RbV3O8(011) in P21/m, O-terminated, with O and O beneath, from the bulk band edges; r2SCAN meta-GGA; ionization potential (IP): 7.70 eV
KNaTeO3·3H2O(10-10) in P31c, terminated by half a plane of Te2O2, with H beneath, from the bulk band edges; HSE06 hybrid DFT; ionization potential (IP): 6.62 eV
MnCrF4(001) in P21/c, F-terminated, with F and MnCr beneath, from the bulk band edges; HSE06 hybrid DFT; ionization potential (IP): 5.83 eV
MgMnGa4Se8(102) in P-4, MgGa2Se3-terminated, with Se beneath, from the bulk band edges; HSE06 hybrid DFT; ionization potential (IP): 6.59 eV